We ran HSE06 on Ge1 Nb2 Sc2 Sn1 (Imma) and found that its E_f is -0.6 eV/atom.
When palladium sulfide (P4_2/mmc) is calculated with PBEsol+DMFT, the largest paramagnetic-state d-shell local moment at long times is 0.026 μB, the maximum equal-time d-shell moment is 0.828 μB and the effective mass enhancement is 1.062.
When Bi1 Br6 K1 Na2 (R3) (+1.6% biaxial strain in the (0001) plane, other dimensions held) is calculated with MACE-MPA-0 (machine-learned potential) (remark: without LO-TO splitting), the highest-frequency Γ mode without LO–TO splitting is 153 1/cm.
When AgBiW2O8 (P-1) is calculated with HSE06, the m_e* is 0.92 m_e.
When Mg1 Mo2 Si2 (P4/mbm) is calculated with PET-OMat-S (machine-learned potential), the bulk modulus K is 169 GPa.
When Na5HBr3F (Cm) is calculated with RS-DDH, the calculated band gap is 6.5 eV.
When S1 Se2 Sn5 Te2 (R3m) (on the lattice of Ge5SSe2Te2) is calculated with r2SCAN, the mean nearest-neighbour distance is 2.901 Å and the avg. NN distance at the Sn site (6 neighbors) is 2.925 Å.
We ran LDA+U+SOC on Cs1 Li1 Mn1 Te2 (I-4m2) (-1.6% biaxial strain in the (001) plane) (remark: not the ground state) and found that its maximum site-projected spin moment is 4.515 μB and its largest absolute orbital contribution to an atom's magnetic moment is 0.018 μB.
We ran PET-OMat-S+D3(BJ) (machine-learned potential) on GaSbSe4 (P-42c) (remark: without LO-TO splitting) and found that its highest-frequency Γ mode without LO–TO splitting is 278 1/cm.
We ran PBEsol on Au1 Ba1 O2 (P6_3/mmc) and found that its density of states N(E) averaged over approximately E_F ± 0.2 eV is 1.450 states/eV per atom, its arithmetic mean of the Voigt and Reuss shear moduli is 10.89 GPa, its Hill-averaged Young's modulus is 30.55 GPa, its stiffness matrix element C11 is 64.63 GPa, its stiffness matrix element C12 is 36.74 GPa and its stiffness matrix element C13 is 45.63 GPa.
We ran PBEsol+D3(BJ) on In5P4Sb (I-4) and found that its calculated band gap is 0.2 eV.
We ran PET-OMAD-S (machine-learned potential) on Ag1 Cu1 Zn2 (Pmm2) and found that its average volume per atom is 14 Å³/atom.
When Pb3Ge5 (Amm2) (on the lattice of Sn3Ge5) is calculated with HSE06, the density of states N(E) averaged over approximately E_F ± 0.2 eV is 0.087 states/eV per atom.
We ran PET-OMat-S (machine-learned potential) on Cr1 F6 Y1 (R-3) (-4.5% biaxial strain in the (0001) plane, other dimensions held) and found that its lowest optical phonon frequency at Γ (imaginary shown as negative) is 73.58 1/cm.
We ran r2SCAN on F6 In2 Zr1 (C2/m) (+1% uniaxial strain along [100]) and found that its calculated band gap is 3.0 eV.
We ran r2SCAN-L on Al3 Cu4 W1 (P4/mmm) and found that its density of states N(E) averaged over approximately E_F ± 0.2 eV is 0.255 states/eV per atom.
When Ta10ZrV (C2/m) is calculated with PBEsol, the bulk modulus K is 191 GPa.
We ran r2SCAN on Rb1 Se4 Te1 Tl1 (Cm) (remark: doubtful) and found that its average ε_∞ is 9.073 and its direction-averaged n(0) is 3.012.
When Cs1 Lu1 Te2 (R-3m) is calculated with r2SCAN, the E_f is -1.6 eV/atom.
We ran PBEsol+DMFT on LaRh2PtB (P4/mmm) and found that its largest paramagnetic-state d-shell local moment at long times is 0.000 μB, its maximum equal-time d-shell moment is 1.202 μB and its effective mass enhancement is 1.070.
When HgAl2SeTe3 (P1) is calculated with PBEsol (remark: doubtful), the m_e* is 0.19 m_e.
We ran LDA on Heusler TiNi2In and found that its density of states N(E) averaged over approximately E_F ± 0.2 eV is 0.842 states/eV per atom and its Fermi-surface average of v_F is 2.800 10⁵ m/s.
We ran PBEsol on Cd1 O1 Sc2 (R3m) and found that its E_f is -1.6 eV/atom.
We ran r2SCAN on SrCO3 (C2/m) and found that its E_f is -2.4 eV/atom. In the lab, SrCO3 (Pnma) shows a formation enthalpy of -1220.1 kJ/mol (298 K).